Au(110) slab, 4.3 Å film / r²SCAN+SOC (remark: doubtful: it includes the strain energy of another functional's geometry) / E_surf: 1.2 J m⁻²; vs lab value: Au (fcc, Fm-3m): mean surface energy = 1.4 J/m²
Ti2IrCo2Al in Amm2, (010) surface, 7.5 Å film / PET-OMat-S (machine-learned potential) / E_surf: 2.0 J m⁻²
CaF2-type CoSi2(311) slab, 9.6 Å film / MACE-MPA-0 (machine-learned potential) / E_surf: 1.9 J m⁻²
Cs2NaScF6 in Fm-3m, (110) surface, 6.1 Å film / SevenNet-l3i5+D3(BJ) (machine-learned potential) / E_surf: 0.5 J m⁻²